strontium bismuth oxide (SrBi2O6) (P-31m) / HSE / computed Eg^SOC 2.96 eV / ΔE vs. competing phases 24 meV per atom; vs measured: optical gap 1.93 eV (diffuse reflectance)
ZrGeAs (P4/nmm) / r²SCAN / shear modulus 66 GPa / Young's modulus 166 GPa
Cu2BeSiTeSe3 (Pc) / HSEsol / computed minimum direct band gap 2.47 eV / mass density 5.34 g/cm3 / ΔE vs. competing phases 21 meV per atom
Ni-Cu-Sn compound NiCuSn2 (P-3m1), (01-11) slab, no spin / r²SCAN / work function 4.37 eV
CuIn3Se5 (P21), neutral Cu vacancy, Cu-rich / r2SCAN+rVV10 / ΔEf 0.81 eV
magnesium titanium oxide (MgTi2O4) (Cmcm), (130) slab / r²SCAN / r2SCAN molecular adsorption energy of N2 -0.91 eV
H2Si2C2O (P-3m1) / HSE / computed minimum direct band gap 5.20 eV
Na-Ca-Pd compound Na2CaPd2 (I4/mmm) / r²SCAN / total magnetic moment per atom 0.00 μ_B/atom
CuAsSe (Pbcn) / r2SCAN+rVV10 / surface V_Se formation energy 1.31 eV
TlSbTe2 (R-3m) / r2SCAN+rVV10 / ΔHf -0.24 eV atom⁻¹
potassium hafnium nitride (K2Hf9N12) (C2/m) / r²SCAN / mass density 9.57 g/cm3 / ΔE vs. competing phases 32 meV per atom / atomisation energy per atom 6.78 eV atom⁻¹ / D(EF) 0.16 per eV per atom
MnN (P63/mmc) / r²SCAN / shear modulus 96 GPa / Young's modulus 249 GPa
cesium osmium oxide (CsOsO4) (Pbcn), (121) slab / r2SCAN+rVV10 / surface energy 0.20 J/m^2
Rb11SbTe4 (I4/m), (211) surface / band alignment in G0W0 (on r2SCAN's bands) / ionization energy (G0W0) 2.93 eV
magnesium scandium tantalum nitride (MgScTa2N4) (P-3m1), (10-13) slab / r²SCAN / work function 3.36 eV
barium manganese oxide (Ba4MnO6) (I4/mmm) / r²SCAN / ΔHf -2.69 eV atom⁻¹
Sr3PtHfTiO9 (P21/c) / r²SCAN / ΔHf -2.95 eV atom⁻¹
BaNiP2O7 (P21/c) / r2SCAN+U / cell volume per atom 13.4 Å³/atom
magnesium cadmium beryllium telluride (MgCd4Be3Te8) (P-4) / r2SCAN+rVV10 / mass density 5.40 g/cm3 / ΔE vs. competing phases 25 meV per atom / atomisation energy per atom 2.96 eV atom⁻¹
Fe-Pd compound Fe3Pd13 (Amm2) / r²SCAN / total magnetic moment per atom 0.90 μ_B/atom
sodium holmium titanium oxide (NaHoTi2O6) (Pm), no spin / r²SCAN / cell volume per atom 10.9 Å³/atom
copper magnesium manganese oxide (CuMg30MnO32) (P4/mmm), (100) slab / r2SCAN+U / anion-site hydrogen adsorption energy ΔE_ads 0.44 eV
nickel tantalum oxide (NiTa2O6) (P42/mnm) / HSE / total magnetic moment per atom 0.00 μ_B/atom
potassium tantalum molybdenum oxide (KTaMoO6) (Cc) / derived from HSE06, and from the study of self-trapping (r2SCAN, with the carrier's self-interaction removed), with any spin-orbit correction / computed self-trapped electron level above the VBM (any SOC correction included in the gap) 2.07 eV
InAsO3 (Pnma) / r2SCAN, without spin-orbit coupling, at 300 K / electron density-of-states effective mass 1.35 mₑ / m*_DOS,h 4.09 mₑ
Sb6As8Te21 (P31c) / r2SCAN+rVV10 / E_exfol 16.7 meV/Å^2
titanium niobium nitride (TiNb2N4) (P63/mmc) / r²SCAN / mass density 6.76 g/cm3 / atomisation energy per atom 6.47 eV atom⁻¹ / D(EF) 0.149 per eV per atom
titanium tungsten boride (TiWB3) (Cmcm), (101) slab / r²SCAN / surface energy 2.88 J/m^2
ScTa40Sb8Se8 (C2) / r²SCAN / total magnetic moment per atom 0.00 μ_B/atom
nickel telluride (NiTe2) (P63/mmc) / r²SCAN / total magnetic moment per atom 0.00 μ_B/atom
Ba8Sr8Ca7GdMo8O47N (P1) / HSE06, on the structure from r2SCAN / ε∞ 4.17
PdIn2 (Pm-3m) / r²SCAN / total magnetic moment per atom 0.00 μ_B/atom